Within PW91, the sodium lithium niobium selenide NaLiNb2Se6 (space group R32) (remark: doubtful) is found to have a DOS near E_F (about ±0.2 eV) of 0.210 states/eV per atom. Within PBE, ringwoodite (dimagnesium silicate) ((001) plane strained biaxially by -2%) (remark: doubtful) is found to have a directionally averaged hole effective mass (harmonic mean) of 5.385 m_0. Fe4O3F5 (space group Amm2) (uniaxially strained by -2.25% along [010]) was studied in PBE, where its total magnetic moment per atom equals 0.0 μB per atom. In3GaAsSb3 (space group Cm) (+0.75% uniaxial strain along [100]) was studied in PBEsol, where its longest In bond length in the first coordination shell equals 2.837 Å and its mean transverse strain ε_trans equals -0.174 %. Within PBE+U, the lead zirconium chromium oxide Pb5ZrCr4O15 (space group Cmm2) is found to have a volume of 13 Å^3/atom. Within PBEsol, the Mo-Co compound MoCo2 (space group Fd-3m) (uniaxially strained by +1.5% along [001]) is found to have a ρ_calc of 10.06 g cm⁻³, an avg. NN distance r_NN of 2.438 Å, a minimum distance from Mo to its nearest neighbors of 2.707 Å, a longest Mo bond length in the first coordination shell of 2.840 Å and a mean transverse strain ε_trans of -0.436 %. Within PBE, the cadmium mercury sulfide CdHgS2 (space group P-4m2) is found to have a volume of 26 Å^3/atom. Pb2TiSnO6 (space group P4mm) was studied in PBE, where its electron effective mass m* equals 0.48 m_0. Within r2SCAN, monoclinic barium bismuth oxide (space group C2/m) (uniaxially strained by -0.5% along [010]) is found to have a longest Bi bond length in the first coordination shell of 2.305 Å and a mean transverse strain ε_trans of 0.139 %. Within PBEsol, the gallium gadolinium oxide Ga3GdO6 (space group Cm) is found to have a formation energy per atom of -2.3 eV per atom. the Ti-W-Ru compound TiW4Ru5 (space group P4/mmm) ((001) plane strained biaxially by +1.6%) was studied in r2SCAN, where its theoretical band gap equals 0.0 eV. Within r2SCAN+rVV10, CaZn2PSb (space group P3m1) is found to have a DOS near E_F (about ±0.2 eV) of 0.021 states/eV per atom. Al3SbAs2 (space group P3m1) was studied in SevenNet-0 (machine-learned potential), where its volume equals 26 Å^3/atom. Within MACE-MPA-0 (machine-learned potential), SrNbAsO6 (space group P312) (remark: without LO-TO splitting) is found to have a highest phonon wavenumber at q = 0 (without LO–TO splitting) of 703 cm-1. Within LAK, rock-salt yttrium monotelluride is found to have a DOS near E_F (about ±0.2 eV) of 0.587 states/eV per atom and an average electron speed at the Fermi level of 7.912 10⁵ m/s. Within LDA, GeScSbTe4 (space group R3m) ((0001) plane strained biaxially by +0.8%) (remark: doubtful) is found to have a DOS near E_F (about ±0.2 eV) of 0.083 states/eV per atom.